First-principles data

With r²SCAN with HSE06 band edges, we obtain for a magnesium self-interstitial (Mg$_{\mathrm{i}}$) in MgO$_{4}$Sb$_{2}$ (P4$_{2}$/mbc, tetragonal) (remark: further charges may be stable) an unpaired-spin count for q = +2 of 0.00 and an unpaired-spin count for q = +1 of 1.
Calculations on Be vacancy in BeSiAsP (Cc) with r²SCAN with HSE06 band edges (remark: further charges may be stable) yield an unpaired-spin count for q = +2 of 0.00, an unpaired-spin count for q = -1 of 1 and an unpaired-spin count for q = -2 of 0.00.
With r²SCAN with HSE06 band edges, we obtain for molybdenum on the arsenic site (Mo$_{\mathrm{As}}$) in As$_{2}$MgO$_{8}$Zn$_{2}$ (P2$_{1}$/c, monoclinic) an unpaired-spin count for q = +1 of 0.00, an unpaired-spin count for q = 0 of 1 and an unpaired-spin count for q = -1 of 0.00.
With r²SCAN with HSE06 band edges, we obtain for magnesium on the copper site (Mg$_{\mathrm{Cu}}$) in CuNaS$_{3}$Ti (Pnma, orthorhombic) an unpaired-spin count for q = +1 of 0.00 and an unpaired-spin count for q = 0 of 1.
Calculations on interstitial hydrogen (H$_{\mathrm{i}}$) in Hf$_{3}$O$_{8}$Ti (P$\bar{1}$, triclinic) with r²SCAN with HSE06 band edges yield an unpaired-spin count for q = +1 of 0.00, an unpaired-spin count for q = 0 of 1 and an unpaired-spin count for q = -1 of 0.00.
Calculations on a phosphorus vacancy (V$_{\mathrm{P}}$) in Al$_{2}$InP$_{3}$ (Cc, monoclinic) (site 4a at 0.14 0.09 0.39) with r²SCAN with HSE06 band edges yield an unpaired-spin count for q = +3 of 0.00, an unpaired-spin count for q = +1 of 0.00, an unpaired-spin count for q = 0 of 1 and an unpaired-spin count for q = -1 of 0.00.
With r²SCAN with HSE06 band edges, we obtain for Al vacancy in AlTaO4 (Pbcn) an unpaired-spin count for q = +3 of 0.00, an unpaired-spin count for q = 0 of 1, an unpaired-spin count for q = -1 of 0.00 and an unpaired-spin count for q = -3 of 0.00.
Calculations on N on Se's site in MgZn3Se4 (I-42m) with r²SCAN with HSE06 band edges (remark: further charges may be stable) yield an unpaired-spin count for q = 0 of 1 and an unpaired-spin count for q = -1 of 0.00.